Simulation summary

Cu$_4$OS(110) slab [P$\bar{4}$3m, No. 215], slab thickness = 9.6 Å by PBE+U => ionisation energy 5.55 eV
Zn$_3$SO$_2$(110) slab [Cmc2$_1$, No. 36], slab thickness = 10.2 Å by HSE06@PBE => ionisation energy 7.52 eV